Calculated properties

[r2SCAN+U+rVV10] monoclinic Li4Co3Sb5O16 (Cm, no. 8): mean atomic volume = 11.9 Å^3/atom
[r²SCAN] Ba2CuUO6 (I4/m), (112) surface: ionization potential (IP) = 5.31 eV